Calculated properties

tetragonal LaPd5Al2 (I4/mmm, tetragonal) by SCAN (remark: doubtful: it includes the strain energy of another functional's geometry) → ΔE_f -1.0 eV atom⁻¹
Hg4ZnS4Te (Imm2) by r2SCAN+SOC (remark: doubtful: it includes the strain energy of another functional's geometry) → ΔE_f -0.4 eV atom⁻¹